{"formula": "hydroxylated (101) face of α-cristobalite SiO₂ with 4.9 OH nm⁻² present as single silanols", "case": "band of the Hf-Cl stretch of Cl bonded to Hf (mixed with the motion of the slab's own bonds; 3 modes per cell) at the reacting site after the step Al-O-H* + HfCl4 → Al-O-HfCl3* + HCl (earlier: AlMe3 monomer binds at O-H and loses Me as CH4, then H2O replaces the grafted group's Me with OH, releasing CH4 (twice)), 1.6 nm² cell", "xc": "DFT-PBEsol", "remark": "not checked against measurements; the product may have lower forms; less sure, as it couples to atoms that were held", "per-cell infrared absorption intensity for light polarized normal to the surface [km/mol]": 3.5}